With rev-vdW-DF2, we obtain for ZrMo2O8 [P-3m1, trigonal] an enthalpy of formation of -2.5 eV per atom.